Fe4CoAl, (110) film, about 8 Å thick, with Ga for the outermost Al | HSE06 | net moment: 2.15 μB per atom
monoclinic Mg3Cd5Te8 [Pm], neutral vacant Mg site (site 1 of 3), 32-atom cell | PBEsol (remark: doubtful) | net spin moment of the cell: 0.304 μB | largest spin moment on one atom: 0.058 μB
hexagonal TiIrGe [P-6m2] | optB88-vdW (remark: doubtful: it includes the strain energy of another functional's geometry) | energy of formation: -0.65 eV per atom
tetragonal Cr8BC3 [P422] | PBEsol | density of states within about 0.4 eV of the Fermi level: 0.869 states/eV per atom | energy of mixing from Cr2B and Cr2C in the I4/mcm structure: 2.553 meV/atom
monoclinic Sn5GeSe6 [C2/m], (010) surface plane, 6.2 Å film | PBEsol | surface energy: 0.52 J/m²
cubic ScPt2In [Fm-3m], (110) surface plane, 11.5 Å film | BLYP | work function: 3.50 eV
monoclinic HfTi3VN5 [Cm], neutral vacant Ti site (site 3 of 3), 30-atom cell | r2SCAN (remark: doubtful: the cells may be in different spin or electronic states, so their differences needn't come from the stated change) | density of states within about 0.4 eV of the Fermi level: 0.275 states/eV per atom | net spin moment of the cell: 3.568 μB
orthorhombic Ba2TiSnO6 [Amm2], neutral Cu interstitial defect, 30-atom cell | HLE16 (remark: doubtful) | net spin moment of the cell: 0.019 μB | largest spin moment on one atom: 0.025 μB
ZrNbRh6 [P63/mmc], neutral Zr vacancy, 48-atom cell | PBEsol | density of states within about 0.4 eV of the Fermi level: 0.915 states/eV per atom
MgYAuAg, (110) surface slab, about 7 Å thick, with Cu for the outermost Ag | PBEsol | mean distance to the nearest neighbour: 2.804 Å | height between the outermost atoms: 4.898 Å | distance from a replaced site to the nearest atom of the rest of the film: 2.701 Å
tetragonal Mg5LaY2 [I4/mmm], neutral B interstitial defect, 40-atom cell, from the pure elements | SevenNet-0 (machine-learned potential) | defect formation energy: 0.20 eV
Al21Si2P10As9 [P3], far pair | r2SCAN (remark: doubtful) | interaction energy of the pair (negative for attraction): -0.067 eV
orthorhombic Ag2HgGeS2Se2 [Fmm2], (110) surface plane, 8.6 Å film | optPBE-vdW | electron affinity: 5.22 eV
Mn2Co4AlGe [R-3m], Cd substituting for Mn, 1 in 8 | BEEF-vdW | density of states within about 0.4 eV of the Fermi level: 0.627 states/eV per atom | spin polarisation near the Fermi level: 37.12 % | net spin moment of the cell: 32.2 μB | largest spin moment on one atom: 2.922 μB
trigonal GaBNP [P3m1], (11-20) surface plane, 4.8 Å film | HSE12s+SOC | electron affinity: 3.88 eV
tetragonal Mg2Hg4MnZnTe8 [I-42m] | HSE06 | largest spin moment on one atom: 4.640 μB | energy of mixing from MgHg2ZnTe4 and MgHg2MnTe4 in the P-4m2 structure: -0.919 meV/atom
trigonal ZrMo2O8 [P-3m1] | HSE06+D3(BJ) | computed widest gap near the Fermi level: 4.645 eV | computed gap between filled and empty levels: 4.645 eV
monoclinic Sn2Ge3STe4 [Cm] | PBEsol | volume: 26.6 Å³ per atom
tetragonal MgY2ScC [P4/mmm], neutral vacant Mg site, 40-atom cell | r²SCAN+SOC | density of states within about 0.4 eV of the Fermi level: 0.742 states/eV per atom
trigonal CdHg3Zn2S6 [P3m1], neutral vacant S site (site 1 of 6), 36-atom cell | SOGGA | computed widest gap near the Fermi level: 0.558 eV | computed gap between filled and empty levels: 0.558 eV
monoclinic Ba4GeBr4 [C2/m] | PET-MAD-S 1.6 (machine-learned potential) (remark: without LO-TO splitting) | top optical phonon: 146 cm⁻¹
cubic Ba2AuP [Fm-3m], (110) surface plane, 13.8 Å film | r2SCAN | ionization potential: 3.01 eV
rhombohedral TiZn6 [R-3m], (0001) surface plane, 13.8 Å film | r²SCAN+rVV10 | computed band gap: 0.00 eV
Cs3RbSc4S8 [R3m] | MACE-MPA-0 (machine-learned potential) | bulk modulus: 46 GPa